{"compound": "gallium arsenide", "space_group": "#216", "system": "perfect 0° (screw) dislocation, Burgers vector 1/2⟨110⟩, line along ⟨110⟩, core structure: shuffle set, in the middle of a six-membered ring, dipole array with cores 20 Å apart", "method": "r²SCAN", "remark": "not checked against measurements", "minimum Ga-As bond length in the core [angstrom]": 2.38, "d_max(Ga–As) at the core [angstrom]": 2.71}